DFT results

* cubic SnS2 (Pa-3): LDA (VWN) (remark: doubtful: it includes the strain energy of another functional's geometry) energy relative to the Fd-3m phase 191.4 meV/atom
* tetragonal MoO2: SCAN (remark: doubtful: it includes the strain energy of another functional's geometry) energy relative to the Fd-3m phase -389.5 meV/atom